Simulation summary

DFT-r2SCAN run on cubic WBe2 (space group Fd-3m) finished: bulk modulus = 230 GPa